Calculated properties

Calculations on a surface Ir atom (bonded to 9 Ir, and to Br of the adsorbate; 1.2 Å below the adsorbate-free surface's top heavy atom) beside adsorbed atomic Br on Ir(111), with a quarter layer of O in fcc hollows (2×2) (coverage 0.98 per nm²) with r2SCAN ΔSCF on r2SCAN+rVV10 geometries yield a core-level Ir 4f7/2 binding energy (from the Fermi level, calibrated to one measured line) of 60.50 eV, a core-level Ir 4f7/2 binding-energy shift (relative to the substrate's own line) of -0.31 eV, an initial-state part of the Ir 4f7/2 shift (relative to the substrate's own line) of -0.36 eV and a final-state (screening) part of the Ir 4f7/2 shift (relative to the substrate's own line) of 0.05 eV.